First-principles data

Formula  Case  Theory  Remark  Lowest single-jump barrier, M–H → M′–H, charge -1 [eV]
H at an interstitial site in low-density amorphous InGaZnO4, ρ = 5.24 g cm⁻³  mean over 4 sampled sites with 2 In nearby  hybrid DFT (HSE06)  a learned potential made the glass; not checked against measurements; in r2SCAN it would probably ionise first at some sites  0.77